K3Zn2F7 [I4/mmm] | the study of doping limits (r2SCAN, against HSE06's band edges) | E_CBM − E_pin for n-type doping: 1.26 eV
orthorhombic Cu₂HgSiS₄ [Pmn2₁] | the study of doping limits (r2SCAN, against HSE06's band edges) | E_CBM − E_pin for n-type doping: 0.683 eV | p-type pinning level E_pin − E_VBM: 0.18 eV